Simulation summary

crystal  system  functional  remark  result
tetragonal P42/nmc ZrO2 with Mg substituting 3.12% of the cation sites and charge-compensating vacancies on 1.56% of the O sites  stress-free, one quasi-random Zr31MgO63 cell  r2SCAN+rVV10  -  average Born effective charge of Mg 2.32 e; average Born effective charge of Zr 5.41 e; average Born effective charge of O -2.70 e
tetragonal P42/nmc Hf0.5Zr0.5O2 with Mg substituting 3.12% of the cation sites and charge-compensating vacancies on 1.56% of the O sites  clamped to the polar phase's (111) plane at -3% biaxial strain, in its own lowest orientation, one quasi-random Zr16Hf15MgO63 cell  r2SCAN+rVV10  the tetragonal cell is distorted, and is tetragonal only on average  average Born effective charge of Mg 2.28 e; average Born effective charge of Hf 5.06 e; average Born effective charge of Zr 5.22 e; average Born effective charge of O -2.57 e
O-deficient, Mg-doped monoclinic HfO2 (P21/c), 3.12% of cation sites holding Mg and 1.56% of O sites empty for charge neutrality  clamped to the polar phase's (111) plane at +2% biaxial strain, in its own lowest orientation, one quasi-random Hf31MgO63 cell  r2SCAN+rVV10  -  average Born effective charge of Mg 2.28 e; average Born effective charge of Hf 5.12 e; average Born effective charge of O -2.56 e
Mg-doped polar orthorhombic HfO2 (Pca2₁) with Mg on 3.12% of cation sites and charge-compensating vacancies on 1.56% of O sites  stress-free, one quasi-random Hf31MgO63 cell  r2SCAN+rVV10  -  average Born effective charge of Mg 2.26 e; average Born effective charge of Hf 5.17 e; average Born effective charge of O -2.58 e
polar orthorhombic (space group No. 29) Hf0.5Zr0.5O2 with Mg on 3.12% of cation sites, compensating V_O on 1.56% and uncompensated V_O on 3.12% of O sites  stress-free, one quasi-random Zr16Hf15MgO61 cell  r2SCAN+rVV10  -  average Born effective charge of Mg 2.32 e; average Born effective charge of Hf 5.17 e; average Born effective charge of Zr 5.15 e; average Born effective charge of O -2.66 e